Relaxed structures from a DFT study of interstitial Li at the P core of the 90° Shockley partial in InP (F-43m)

They can include metastable forms and reference structures, such as a clean host or a free molecule. Learned potentials proposed many of the starting structures, and made any amorphous part.

The defect in the dipole's cell (In288LiP288, charge -1), relaxed in r2SCAN:
577
Lattice="20.4103 -20.5032 0.021 22.9027 20.5032 -0.0398 0 0 16.707" pbc="T T T"
In 23.633 -16.682 0.015
P 23.521 -14.125 0.012
In 18.73 -13.242 0.01
P 18.677 -10.683 0.013
P 25.859 -10.694 0.01
P 11.443 -10.638 0.012
In 21.09 -9.848 0.016
P 21.103 -7.291 0.026
P 28.246 -7.337 0.007
In 23.512 -6.46 0.029
In 30.641 -6.515 0
In 8.949 -6.379 0.015
In 16.333 -6.389 0.009
P 23.599 -3.905 0.049
P 8.849 -3.824 0.02
P 16.47 -3.837 0.01
In 3.968 -2.999 0.003
In 18.912 -2.985 0.021
P 19.357 -0.451 0.014
In 8.196 0.395 0.047
In 21.763 0.434 0.012
P 22.102 2.98 0.02
P 15.016 3.115 0
In 24.534 3.83 0.045
In 32.073 3.843 0.026
In 17.39 3.916 0.017
P 24.627 6.389 0.006
P 31.969 6.401 0
P 17.447 6.459 0.01
In 27.057 7.217 -0.007
In 12.664 7.269 -0.017
In 19.84 7.29 0.003
In 34.378 7.293 -0.026
P 12.644 9.813 -0.011
P 19.842 9.841 -0.01
P 27.07 9.785 -0.017
In 15.038 10.652 0.008
In 22.243 10.685 -0.017
In 29.484 10.66 -0.009
P 14.993 13.199 0.024
P 29.443 13.224 -0.024
In 17.373 14.069 -0.025
In 26.003 -3.115 0.102
In 32.925 -3.008 0.094
P 3.562 -0.459 0.07
In 14.538 0.606 0.217
P 32.659 -0.446 0.29
P 26.679 -0.632 0.372
P 28.686 -0.618 1.416
In 12.056 0.598 1.485
P 12.742 -3.724 1.941
In 12.666 -6.302 2.037
In 29.344 -3.105 1.97
P 36.373 -0.457 1.988
In 40.911 0.445 2.025
P 11.441 3.043 2.032
In 28.271 3.688 2.024
In 6.776 3.886 2.043
P 28.288 6.289 2.046
In 9.085 7.282 2.043
P 20.838 16.639 2.034
In 23.23 17.494 2.039
P 22.896 20.045 2.041
P 17.647 -17.511 2.088
In 20.057 -16.668 2.099
P 19.926 -14.114 2.1
P 27.104 -14.071 2.079
In 22.33 -13.277 2.104
In 15.104 -13.222 2.101
P 15.06 -10.655 2.096
P 22.266 -10.726 2.106
P 29.46 -10.681 2.086
In 24.665 -9.893 2.111
In 31.86 -9.852 2.094
In 10.221 -9.773 2.108
In 17.483 -9.814 2.106
P 24.649 -7.353 2.119
P 17.503 -7.252 2.116
P 31.831 -7.31 2.09
P 10.227 -7.187 2.102
In 27.059 -6.594 2.123
In 19.926 -6.415 2.118
In 34.205 -6.426 2.117
P 20.044 -3.856 2.133
P 34.132 -3.876 2.148
P 5.225 -3.837 2.104
In 22.462 -3.002 2.139
In 36.501 -3.019 2.069
In 7.645 -2.928 2.146
In 15.263 -2.927 2.076
P 22.812 -0.455 2.142
P 15.898 -0.442 2.131
In 4.804 0.416 2.14
In 18.267 0.43 2.127
P 25.761 2.925 2.1
P 33.278 2.904 2.138
P 4.414 2.962 2.079
P 18.523 2.986 2.101
In 20.92 3.848 2.11
In 35.707 3.84 2.078
In 13.801 3.952 2.064
P 21.017 6.407 2.09
P 35.59 6.405 2.062
P 13.851 6.487 2.089
In 30.703 7.204 2.087
In 16.252 7.287 2.098
In 23.423 7.261 2.088
P 16.241 9.834 2.097
P 23.446 9.821 2.073
P 30.717 9.791 2.076
In 18.635 10.676 2.078
In 25.861 10.668 2.067
P 18.579 13.228 2.062
P 25.816 13.232 2.058
In 20.969 14.084 2.056
In 28.23 14.106 2.068
P 27.046 -4.077 2.17
In 25.213 0.405 2.194
P 7.255 -0.389 2.267
In 34.015 0.336 2.317
Li 31.269 1.184 2.868
P 12.325 -0.428 3.869
In 30.624 -6.411 4.138
P 30.576 -3.866 4.076
P 37.698 -3.882 4.148
In 11.636 -2.891 4.101
P 39.819 -0.434 4.141
In 37.43 0.463 4.099
P 29.478 2.797 4.103
P 14.939 2.976 4.135
In 10.285 3.94 4.13
In 39.355 3.863 4.15
P 10.276 6.481 4.133
In 27.071 7.218 4.124
P 27.096 9.798 4.141
P 22.174 13.223 4.146
P 29.509 13.287 4.149
In 24.579 14.072 4.145
P 24.442 16.628 4.135
In 19.654 17.51 4.129
P 21.251 -17.533 4.189
In 23.651 -16.677 4.194
P 16.321 -14.085 4.188
P 23.53 -14.123 4.192
In 25.925 -13.265 4.188
In 18.735 -13.245 4.192
P 11.427 -10.679 4.191
P 18.681 -10.689 4.192
P 25.874 -10.714 4.194
In 28.277 -9.881 4.192
In 13.84 -9.769 4.177
In 21.092 -9.849 4.197
P 21.106 -7.295 4.203
P 28.265 -7.345 4.212
P 13.848 -7.187 4.161
In 16.294 -6.369 4.201
In 23.51 -6.446 4.208
In 9.026 -6.252 4.193
P 23.597 -3.895 4.226
P 16.394 -3.806 4.214
P 9.062 -3.647 4.205
In 26 -3.072 4.248
In 3.942 -3.009 4.183
In 18.853 -2.972 4.215
In 32.932 -2.93 4.198
P 3.565 -0.464 4.184
In 28.666 0.25 4.172
In 1.163 0.419 4.162
In 14.718 0.403 4.212
P 22.108 2.977 4.193
P 36.943 2.993 4.165
P 7.897 3.096 4.154
In 17.328 3.836 4.183
In 24.546 3.829 4.178
P 31.923 6.315 4.184
P 17.419 6.397 4.181
P 24.637 6.392 4.165
In 34.345 7.242 4.155
In 12.668 7.309 4.176
In 19.816 7.251 4.178
P 12.647 9.849 4.167
P 19.83 9.807 4.163
In 15.041 10.683 4.177
In 22.23 10.665 4.161
In 29.51 10.703 4.154
P 14.994 13.23 4.177
In 17.384 14.072 4.151
P 26.265 -0.521 4.284
P 19.289 -0.438 4.279
P 32.625 -0.416 4.274
In 21.699 0.439 4.254
In 32.028 3.741 4.268
In 8.378 0.578 4.396
In 10.861 0.587 5.67
P 30.081 -0.513 6.124
P 36.259 -0.467 6.124
P 31.816 -7.27 6.228
In 29.531 -2.956 6.224
In 36.487 -3.019 6.211
In 40.949 0.439 6.24
P 11.455 3.035 6.191
In 28.211 3.763 6.203
In 13.843 3.865 6.239
P 28.264 6.34 6.215
P 13.851 6.422 6.242
P 35.576 6.393 6.246
In 9.088 7.272 6.237
P 23.442 9.806 6.246
P 30.71 9.798 6.243
In 25.858 10.647 6.229
P 18.585 13.207 6.232
P 25.807 13.21 6.228
In 20.973 14.076 6.238
In 28.218 14.082 6.23
P 20.846 16.632 6.222
In 23.237 17.497 6.232
P 22.947 20.055 6.241
P 17.653 -17.517 6.284
In 20.061 -16.664 6.283
P 19.933 -14.108 6.283
P 27.105 -14.078 6.29
In 22.339 -13.261 6.282
In 15.088 -13.229 6.27
P 15.052 -10.663 6.262
P 22.287 -10.705 6.284
P 29.468 -10.688 6.28
In 10.217 -9.782 6.277
In 17.476 -9.824 6.277
In 24.686 -9.846 6.276
In 31.851 -9.816 6.26
P 17.504 -7.265 6.275
P 24.695 -7.296 6.291
P 10.223 -7.195 6.279
In 27.097 -6.457 6.288
In 19.925 -6.42 6.288
In 34.2 -6.423 6.276
In 12.659 -6.309 6.273
P 5.204 -3.867 6.262
P 20.045 -3.865 6.293
P 27.179 -3.917 6.314
P 34.119 -3.875 6.269
P 12.725 -3.726 6.284
In 22.459 -3 6.312
In 7.612 -2.937 6.27
In 15.224 -2.914 6.328
P 22.841 -0.459 6.328
P 7.012 -0.447 6.329
In 4.644 0.408 6.31
P 4.405 2.966 6.269
P 18.499 2.98 6.28
P 25.729 2.961 6.272
In 20.912 3.835 6.279
In 35.684 3.827 6.268
In 6.777 3.875 6.271
P 21.014 6.397 6.267
In 23.425 7.245 6.255
In 30.689 7.216 6.259
In 16.241 7.269 6.265
P 16.238 9.821 6.257
In 18.637 10.656 6.252
P 15.634 -0.377 6.447
In 18.086 0.439 6.36
In 25.232 0.436 6.38
In 33.84 0.37 6.376
P 33.267 2.903 6.375
P 10.596 -0.438 8.047
In 28.828 0.358 8.108
In 37.366 0.397 8.208
P 13.879 -7.241 8.338
In 30.689 -6.42 8.337
P 30.742 -3.871 8.292
P 37.674 -3.919 8.295
In 11.265 -2.91 8.276
P 39.765 -0.457 8.309
P 29.363 2.904 8.311
P 36.919 2.938 8.341
P 7.957 2.97 8.335
In 10.315 3.889 8.29
In 39.325 3.85 8.331
P 31.891 6.314 8.346
P 10.274 6.435 8.315
In 27.051 7.218 8.315
In 34.309 7.228 8.33
In 12.666 7.271 8.32
P 12.643 9.815 8.309
P 19.845 9.832 8.348
P 27.068 9.785 8.322
In 15.035 10.66 8.34
In 22.249 10.67 8.342
In 29.482 10.656 8.333
P 14.98 13.209 8.341
P 22.185 13.228 8.33
P 29.442 13.221 8.326
In 17.375 14.04 8.313
In 24.594 14.072 8.324
P 24.464 16.63 8.32
In 19.628 17.488 8.304
P 21.254 -17.536 8.373
In 23.646 -16.67 8.376
P 16.299 -14.094 8.363
P 23.534 -14.112 8.371
In 18.718 -13.246 8.368
In 25.915 -13.214 8.361
P 11.415 -10.687 8.368
P 18.676 -10.686 8.368
P 25.88 -10.667 8.367
In 13.838 -9.812 8.356
In 21.091 -9.839 8.37
In 28.283 -9.829 8.359
P 21.113 -7.281 8.378
P 28.296 -7.282 8.369
In 8.947 -6.379 8.368
In 16.315 -6.403 8.37
In 23.522 -6.425 8.377
P 23.632 -3.869 8.391
P 8.85 -3.824 8.374
P 16.453 -3.848 8.374
In 3.971 -3.004 8.365
In 18.892 -2.991 8.392
In 26.034 -2.995 8.375
P 3.581 -0.462 8.445
P 19.325 -0.456 8.396
P 26.4 -0.459 8.429
In 1.17 0.414 8.399
In 8.205 0.395 8.401
In 21.722 0.437 8.413
P 22.096 2.978 8.375
P 15.026 3.112 8.354
In 31.846 3.718 8.385
In 24.528 3.835 8.367
In 17.402 3.912 8.375
P 24.623 6.392 8.351
P 17.454 6.458 8.359
In 19.852 7.279 8.362
In 33.143 -3.07 8.482
In 14.559 0.602 8.589
P 33.903 -0.606 8.998
In 12.067 0.594 9.844
P 35.907 -0.619 10.053
P 29.93 -0.492 10.229
P 12.746 -3.721 10.298
P 17.659 -17.52 10.443
P 27.101 -14.075 10.433
In 15.039 -13.277 10.448
P 15.037 -10.696 10.449
P 29.452 -10.692 10.442
In 31.859 -9.903 10.425
P 31.83 -7.372 10.405
In 27.11 -6.433 10.449
In 12.666 -6.3 10.392
P 27.199 -3.879 10.448
In 36.483 -3.12 10.388
In 29.597 -3.036 10.379
In 15.268 -2.922 10.443
In 40.861 0.43 10.416
P 4.42 2.959 10.436
P 11.447 3.039 10.382
In 35.549 3.705 10.393
In 28.176 3.82 10.397
In 6.78 3.883 10.397
In 13.805 3.955 10.412
P 35.519 6.307 10.406
P 28.256 6.384 10.42
P 13.852 6.49 10.431
In 30.693 7.221 10.436
In 9.081 7.272 10.396
In 16.253 7.289 10.443
P 16.235 9.837 10.437
P 23.451 9.805 10.435
P 30.714 9.804 10.424
In 18.632 10.674 10.433
In 25.866 10.653 10.422
P 18.567 13.226 10.421
P 25.82 13.219 10.415
In 20.962 14.076 10.414
In 28.232 14.099 10.421
P 20.823 16.632 10.401
In 23.218 17.488 10.4
P 22.859 20.039 10.415
In 20.064 -16.659 10.455
P 19.931 -14.105 10.452
In 22.337 -13.253 10.455
P 22.29 -10.697 10.455
In 10.219 -9.772 10.458
In 17.463 -9.834 10.457
In 24.689 -9.834 10.456
P 17.501 -7.267 10.469
P 24.709 -7.281 10.46
P 10.229 -7.186 10.454
In 34.216 -6.556 10.497
In 19.926 -6.416 10.468
P 20.062 -3.855 10.488
P 5.23 -3.843 10.461
In 22.484 -2.988 10.48
In 7.649 -2.931 10.501
P 15.921 -0.438 10.512
P 22.867 -0.444 10.516
In 4.821 0.415 10.505
In 18.297 0.43 10.531
In 25.281 0.441 10.516
P 33.04 2.86 10.503
P 18.538 2.988 10.467
P 25.718 2.974 10.47
In 20.943 3.839 10.484
P 21.028 6.4 10.457
In 23.44 7.242 10.458
P 34.148 -4.029 10.587
P 7.269 -0.391 10.623
In 32.281 0.385 10.693
P 12.326 -0.425 12.229
In 28.838 0.432 12.301
P 30.613 -4.095 12.444
P 39.551 -0.443 12.421
In 37.05 0.406 12.356
P 21.258 -17.536 12.538
In 23.654 -16.676 12.545
P 16.293 -14.114 12.527
P 23.524 -14.122 12.541
In 18.713 -13.258 12.536
In 25.917 -13.267 12.537
P 11.428 -10.679 12.537
P 18.68 -10.696 12.539
P 25.856 -10.717 12.541
In 28.25 -9.884 12.534
In 13.839 -9.769 12.526
In 21.093 -9.844 12.543
P 21.128 -7.284 12.547
P 28.228 -7.344 12.542
P 13.856 -7.184 12.512
In 30.643 -6.612 12.501
In 23.532 -6.419 12.547
In 9.029 -6.249 12.545
P 37.651 -3.874 12.522
In 3.941 -3.014 12.536
In 26.073 -3.014 12.543
In 11.638 -2.888 12.456
P 3.56 -0.469 12.535
In 1.158 0.415 12.511
P 29.391 2.939 12.491
P 14.939 2.986 12.489
P 36.876 2.961 12.457
P 7.898 3.09 12.506
In 17.329 3.846 12.537
In 39.313 3.827 12.47
In 10.287 3.93 12.481
P 31.9 6.349 12.544
P 17.416 6.406 12.532
P 10.275 6.469 12.482
In 27.072 7.24 12.529
In 34.328 7.237 12.496
In 12.668 7.291 12.524
In 19.815 7.256 12.534
P 12.644 9.828 12.514
P 19.826 9.813 12.521
P 27.096 9.813 12.515
In 15.047 10.637 12.544
In 22.23 10.661 12.517
In 29.514 10.709 12.51
P 22.172 13.22 12.502
P 29.513 13.291 12.503
In 17.368 14.07 12.512
In 24.579 14.065 12.498
P 24.441 16.622 12.487
In 19.606 17.517 12.474
In 16.303 -6.365 12.552
P 23.663 -3.861 12.556
P 16.419 -3.801 12.571
P 9.066 -3.645 12.559
In 18.883 -2.964 12.574
P 26.475 -0.466 12.598
In 14.715 0.413 12.572
P 22.132 2.972 12.582
In 24.566 3.813 12.592
In 31.882 3.769 12.582
P 24.649 6.381 12.553
P 14.999 13.176 12.571
In 32.93 -3.174 12.652
P 19.385 -0.435 12.666
In 21.834 0.42 12.674
In 8.385 0.574 12.752
P 32.299 -0.678 13.101
In 10.862 0.586 14.031
P 30.299 -0.693 14.064
In 29.564 -3.16 14.522
In 40.838 0.425 14.5
P 11.454 3.034 14.548
P 22.87 20.057 14.547
P 17.633 -17.521 14.6
In 20.048 -16.672 14.618
P 19.923 -14.114 14.625
P 27.098 -14.087 14.637
In 22.33 -13.265 14.63
In 15.101 -13.217 14.615
P 15.065 -10.651 14.609
P 22.281 -10.706 14.633
P 29.456 -10.703 14.616
In 31.857 -9.882 14.629
In 10.228 -9.766 14.623
In 17.489 -9.815 14.625
In 24.68 -9.847 14.627
P 17.525 -7.254 14.624
P 24.692 -7.292 14.638
P 31.822 -7.347 14.621
P 10.231 -7.182 14.63
In 19.948 -6.409 14.634
In 27.093 -6.449 14.633
In 12.668 -6.299 14.622
P 5.206 -3.868 14.614
P 20.097 -3.85 14.641
P 12.733 -3.717 14.636
In 36.448 -3.029 14.612
In 7.614 -2.938 14.622
P 36.112 -0.47 14.551
P 4.403 2.963 14.619
P 18.497 2.986 14.634
P 33.274 2.959 14.634
In 20.908 3.844 14.642
In 28.273 3.787 14.626
In 6.776 3.868 14.621
In 13.838 3.871 14.594
In 35.683 3.855 14.573
P 13.845 6.428 14.602
P 21.011 6.403 14.624
P 28.289 6.361 14.62
P 35.589 6.418 14.582
In 23.422 7.248 14.623
In 9.082 7.259 14.581
In 16.239 7.262 14.624
In 30.708 7.252 14.626
P 16.24 9.81 14.63
P 23.443 9.809 14.606
P 30.718 9.826 14.605
In 18.631 10.671 14.608
In 25.858 10.653 14.598
P 18.574 13.225 14.595
P 25.808 13.214 14.586
In 20.965 14.089 14.584
In 28.22 14.082 14.585
P 20.826 16.649 14.559
In 23.221 17.504 14.569
In 34.202 -6.49 14.673
P 27.147 -3.886 14.664
P 34.109 -3.944 14.739
In 22.524 -2.985 14.653
In 15.233 -2.907 14.675
P 23.098 -0.461 14.747
P 7.011 -0.449 14.679
In 4.645 0.406 14.654
In 18.101 0.442 14.7
P 25.808 2.965 14.702
P 15.646 -0.37 14.796
In 25.581 0.417 14.803
In 33.745 0.434 14.881
P 10.585 -0.441 16.403
In 30.29 0.401 16.409
In 11.264 -2.911 16.628
P 39.767 -0.438 16.63
In 37.378 0.471 16.567
P 29.657 2.909 16.641
In 10.311 3.891 16.644
P 21.237 -17.54 16.712
P 16.314 -14.078 16.709
In 25.904 -13.237 16.71
In 28.263 -9.876 16.701
In 13.866 -9.782 16.705
P 13.895 -7.217 16.687
P 30.608 -3.977 16.673
P 37.671 -3.88 16.682
In 1.142 0.41 16.702
P 7.954 2.97 16.689
P 36.927 3.002 16.66
In 39.345 3.866 16.663
P 10.27 6.438 16.667
P 22.183 13.241 16.674
In 24.591 14.085 16.673
P 24.46 16.641 16.657
In 19.631 17.507 16.652
